Computed values

r²SCAN gives ScRhGe (#129) a Bader partial charge averaged over Sc sites of 1.57 e, a Bader partial charge averaged over Rh sites of -0.81 e and a Bader partial charge averaged over Ge sites of -0.76 e.